With DFT (LDA), we obtain for PdTl2Br4Cl2 (space group I4/mmm) (remark: doubtful: the cell and its end members may not have kept one structure) an energy of mixing from PdTl2Cl6 and PdTl2Br6 in the Fm-3m structure of 1.186 meV/atom.
With DFT-PBEsol, we obtain for PdTl2Br5Cl (space group I4mm) (remark: doubtful: the cell and its end members may not have kept one structure) an energy of mixing from PdTl2Cl6 and PdTl2Br6 in the Fm-3m structure of 1.203 meV/atom.